Simulation summary

BN [F-43m, no. 216], B knock-on, bonded to 4 N, 184-atom cell at 0 K, kicked along [-1 1 0.2], 43° from pointing at a bonded neighbour, on a line that passes 0.3 Å from the B atom 2.5 Å ahead, one trajectory after a recoil of 117 eV by r²SCAN molecular dynamics → PKA displacement at t = 257.2 fs 2.68 angstrom